Simulation summary

## initially bare CoSi2(111), ending in a Si-Co-Si trilayer, after adsorbing 3.6 F per nm², reaction HF(g) → F(surface) + 1/2 H2(g), 1.10 nm² cell
RPBE//r²SCAN+rVV10 results
remark: not checked against measurements
mean differential reaction energy over the range from zero to this coverage: -0.82 eV

## initially bare wurtzite ZnO(10-10) after replacing 6.0 O per nm² by 2 F apiece, reaction O(surface) + 2 HF(g) → 2 F(surface) + H2O(g), in-plane supercell area: 1.34 nm2
rev-vdW-DF2//r²SCAN+rVV10 results
remark: not checked against measurements
mean differential reaction energy over the range from zero to this coverage: -1.50 eV
average reaction energy from 4.5 per nm² to this coverage: -1.98 eV

## initially bare GaN(10-10), after adsorbing 4.1 HCl per nm², reaction HCl(g) → HCl(surface, split or whole), 0.99 nm² cell
(RPA+rSE)@PBEsol//r²SCAN+rVV10 results
remark: not checked against measurements
mean differential reaction energy over the range from zero to this coverage: -3.05 eV

## initially bare monoclinic ZrO2(-111), after replacing 10.5 O per nm² by 2 F each, reaction O(surface) + F2(g) → 2 F(surface) + 1/2 O2(g), 1.33 nm² cell
rev-vdW-DF2//r²SCAN+rVV10 results
remark: not checked against measurements; a rebuilt layer, which a real surface needn't reach
mean differential reaction energy over the range from zero to this coverage: -4.46 eV

## F-adsorbed Ir(111) (θ = 23.6 F/nm², initially adsorbate-free surface), reaction HF(g) → F(surface) + 1/2 H2(g), in-plane supercell area: 0.76 nm2
r²SCAN+rVV10 results
remark: this method missed its lab check; a rebuilt layer, which a real surface needn't reach
mean differential reaction energy over the range from zero to this coverage: 0.51 eV

## Si(100)(2×1)-H (one H atop each dimer atom) with 5.1 I per nm² substituted for H, reaction H(surface) + HI(g) → I(surface) + H2(g), in-plane supercell area: 1.18 nm2
HSE06//r²SCAN+rVV10 results
remark: r2SCAN+rVV10 missed its lab check on metals
mean differential reaction energy over the range from zero to this coverage: -0.62 eV
average reaction energy from 3.4 per nm² to this coverage: -0.45 eV

## initially bare Pd(111), after adsorbing 7.6 H per nm², reaction 1/2 H2(g) → H(surface), 0.79 nm² cell
RPBE//r²SCAN+rVV10 results
remark: r2SCAN+rVV10 missed its lab check; its electronic state is in doubt; r2SCAN+rVV10's magnetism here may be an artefact
mean differential reaction energy over the range from zero to this coverage: -0.34 eV
average reaction energy from 5.1 per nm² to this coverage: -0.29 eV

## H-adsorbed Cu(111) (θ = 27.3 H/nm², initially adsorbate-free surface), reaction H(g) → H(surface), in-plane supercell area: 0.66 nm2
rev-vdW-DF2//r²SCAN+rVV10 results
remark: r2SCAN+rVV10 missed its lab check; a rebuilt layer, which a real surface needn't reach
mean differential reaction energy over the range from zero to this coverage: -2.34 eV

## β-Si3N4(0001) with 6.0 NH2 and 6.0 NH per nm², after replacing 4.0 NH2 per nm² by Br, reaction NH2(surface) + 1/2 Br2(g) → Br(surface) + 1/2 N2(g) + H2(g), 1.50 nm² cell
rev-vdW-DF2//r²SCAN+rVV10 results
remark: not checked against measurements
mean differential reaction energy over the range from zero to this coverage: 0.06 eV

## initially bare NiSi(010), in the setting Pnma, whose b is the shortest axis, after adsorbing 10.6 Cl per nm², reaction 1/2 Cl2(g) → Cl(surface), 1.13 nm² cell
r²SCAN+rVV10 results
remark: not checked against measurements; a rebuilt layer, which a real surface needn't reach; the starting surface has a lower form
mean differential reaction energy over the range from zero to this coverage: -2.07 eV
average reaction energy from 7.1 per nm² to this coverage: -1.73 eV

## initially bare Al(100), after adsorbing 9.4 O per nm², reaction 1/2 O2(g) → O(surface), 1.27 nm² cell
rev-vdW-DF2//r²SCAN+rVV10 results
remark: r2SCAN+rVV10 missed its lab check; a rebuilt layer, which a real surface needn't reach
mean differential reaction energy over the range from zero to this coverage: -4.81 eV
average reaction energy from 6.3 per nm² to this coverage: -5.01 eV

## siloxane-bridged (0001) surface of α-quartz SiO2, initially bare, after substitution of 2 Cl for each of 1.4 O atoms per nm², reaction O(surface) + 2 HCl(g) → 2 Cl(surface) + H2O(g), in-plane supercell area: 1.44 nm2
HSE06//r²SCAN+rVV10 results
remark: not checked against measurements; a rebuilt layer, which a real surface needn't reach
mean differential reaction energy over the range from zero to this coverage: 0.38 eV
average reaction energy from 0.7 per nm² to this coverage: 0.24 eV